compound, space group, method, calculated SOC-corrected band gap [eV]
Sr3Pt4In7, C2/m, r²SCAN, 0.00
Ca2CoPt3Si4, P-4m2, r²SCAN, 0.00